DFT results

- gas-phase reaction SiMe(OMe)3 + NH3 → SiMe(NH2)(OMe)2 + MeOH: r2SCAN-D4//PBE0-D3(BJ) (remark: not checked against measurements) reaction enthalpy change, ΔH_rxn (298 K) 49.9 kJ mol⁻¹
- the gas-phase reaction Hf(N(CH3)2)3Cp + HOSiH2OSiH2OH → Hf(OSiH2OSiH2OH)(N(CH3)2)2Cp + HN(CH3)2, second reactant: a molecular model of a pair of neighbouring silanols; surface modeled: silica: r2SCAN-D4//ωB97X-D3(BJ) (remark: not checked against measurements) enthalpy change from reactants to products at 298 K -129.1 kJ mol⁻¹
- gas-phase reaction Rh(EtCp)(cod) → Rh(EtCp) + cod, cod: 1,5-cyclooctadiene: ωB97M(2)//PBE0-D3(BJ) (remark: not checked against measurements) molar enthalpy of reaction at 298 K 405.5 kJ mol⁻¹
- gas-phase reaction Hf(N(CH3)2)4 → Hf(N(CH3)2)3 + N(CH3)2: optB88-vdW//PBE0-D3(BJ) (remark: not checked against measurements) molar enthalpy of reaction at 298 K 375.5 kJ mol⁻¹
- gas-phase reaction Mo(CH2CHCH2)4 → Mo(CH2CHCH2)2 + CH2CHCH2CH2CHCH2: rev-vdW-DF2//PBE0-D3(BJ) (remark: not checked against measurements; a ground state's spin is unsure) molar enthalpy of reaction at 298 K 240.5 kJ mol⁻¹
- the gas-phase reaction Si(CH3)3(OCH(CH2N(CH3)2)(CH3)) → Si(CH3)3(OC(CH2)(CH3)) + HN(CH3)2: r2SCAN+rVV10//PBE0-D3(BJ) (remark: not checked against measurements) molar enthalpy of reaction at 298 K 60.2 kJ mol⁻¹
- gas-phase reaction AlH3(NMe3) + HF → AlH2F(NMe3) + H2: ωB97M-V//PBE0-D3(BJ) reaction enthalpy change, ΔH_rxn (298 K) -181.9 kJ mol⁻¹, Gibbs free energy of reaction at 298 K and 1 bar -177 kJ mol⁻¹, Gibbs free energy of reaction at 500 K and 1 bar -174 kJ mol⁻¹, Gibbs free energy of reaction at 700 K and 1 bar -171 kJ mol⁻¹
- the gas-phase protolysis Pt(acac)2 + HI → Pt(acac)I + Hacac, Hacac: acetylacetone (enol), acac: acetylacetonate: ωB97M-V//ωB97X-D3(BJ) (remark: this method missed its lab check on transition metals' reaction enthalpies) enthalpy change from reactants to products at 298 K 71.0 kJ mol⁻¹, ΔrG(100 °C, 1 bar) 40.8 kJ mol⁻¹, ΔrG(200 °C, 1 bar) 32.6 kJ mol⁻¹, ΔrG(300 °C, 1 bar) 24.5 kJ mol⁻¹, ΔrG(400 °C, 1 bar) 16.5 kJ mol⁻¹
- gas-phase reaction CoCl2(tmeda) + H2 → CoHCl(tmeda) + HCl, tmeda: tetramethylethylenediamine: ωB97M-V//PBE0-D3(BJ) (remark: not checked against measurements) reaction enthalpy change, ΔH_rxn (298 K) 166.8 kJ mol⁻¹, Gibbs free energy of reaction at 298 K and 1 bar 156 kJ mol⁻¹, Gibbs free energy of reaction at 500 K and 1 bar 148 kJ mol⁻¹, Gibbs free energy of reaction at 700 K and 1 bar 141 kJ mol⁻¹
- gas-phase reaction TaCl4(StBu) → TaCl4(SH) + Me2C=CH2: r2SCAN-D4//PBE0-D3(BJ) (remark: not checked against measurements) reaction enthalpy change, ΔH_rxn (298 K) 72.1 kJ mol⁻¹
- gas-phase reaction Hf(NEt2)4 → Hf(NHEt)(NEt2)3 + C2H4: PBE0-D3(BJ) (remark: not checked against measurements) reaction enthalpy change, ΔH_rxn (298 K) 86.5 kJ mol⁻¹, entropy of reaction at 298 K and 1 bar 165 J/(mol K)
- the gas-phase reaction Ga(NEt2) → Ga(NHEt) + C2H4: r2SCAN-D4//PBE0-D3(BJ) (remark: not checked against measurements) reaction enthalpy change, ΔH_rxn (298 K) 86.4 kJ mol⁻¹